{"formula": "Ga₂Zn₂O₅", "sg": "No. 160", "case": "under biaxial strain of -1.5% in the (101̄0) plane", "xc": "DFT-PBEsol", "remark": "without LO-TO splitting", "highest optical phonon frequency at Γ [cm^-1]": 676}
{"formula": "NiNa₂O₂", "sg": "No. 166", "case": "lattice parameters set to Ag₂NiO₂ values", "xc": "DFT-r2SCAN", "remark": "without LO-TO splitting", "highest optical phonon frequency at Γ [cm^-1]": 528}
{"formula": "Ag₂BaSiS₄", "sg": "No. 23", "xc": "SevenNet-0 (machine-learned potential)", "remark": "without LO-TO splitting", "highest optical phonon frequency at Γ [cm^-1]": 443}
{"formula": "BiPbO₂F", "sg": "No. 11", "xc": "DFT-PBEsol", "remark": "without LO-TO splitting", "highest optical phonon frequency at Γ [cm^-1]": 466}
{"formula": "GeSi₂", "sg": "No. 119", "case": "under biaxial strain of -1% in the (001) plane", "xc": "DFT-PBEsol", "remark": "without LO-TO splitting", "highest optical phonon frequency at Γ [cm^-1]": 484}
{"formula": "Ga₅In₃P₂As₆", "sg": "No. 160", "case": "P = 3 GPa", "xc": "DFT-r2SCAN", "remark": "without LO-TO splitting", "highest optical phonon frequency at Γ [cm^-1]": 377}
{"formula": "Pt₃Cr₂", "sg": "No. 139", "xc": "PET-OMat-S (machine-learned potential)", "remark": "without LO-TO splitting", "highest optical phonon frequency at Γ [cm^-1]": 277}
{"formula": "NiSi2", "sg": "Fm-3m", "case": "+6.75% shear strain between [110] and [001]", "xc": "HISS", "remark": "without LO-TO splitting", "highest optical phonon frequency at Γ [cm^-1]": 373}